First-principles data

substitutional Zn on an Al site near the amorphous Al2O3/amorphous In3GaZn2O8 interface, z = 1.3 Å into a-Al2O3 (z = 0 at interface 1), bonding neighbors: 4 O
functional: HISS
remark: one site in one model; a metastable level in HSE06; the same calculation in HSE06 missed its lab check
(0/-1) charge transition level above the a-In3GaZn2O8 VBM: 1.29 eV